{"compound": "complex formed between MoO₂F₂ and SiCl₃ prior to the gas-phase abstraction yielding MoO₂F and SiCl₃F", "system": "S = 1/2", "method": "ωB97X-D3(BJ)", "length of the Mo–F bond that is cleaved in the reaction [Å]": 1.87, "MBO of the Mo–F bond that breaks in the reaction": 0.80, "r_Si–F (bond formed during the reaction) [Å]": 2.94, "Mayer bond order of the new Si–F bond made by the reaction": 0.00}